crystal  case  method  remark  activation enthalpy at 298 K (one step) [kJ/mol]
gas-phase reaction AlH2(hfac) → Al(hfac) + H2  hfac: hexafluoroacetylacetonate  PBE0-D3(BJ)//ωB97M-V  the same calculation in ωB97M-V missed its lab check on main-group barriers  304.6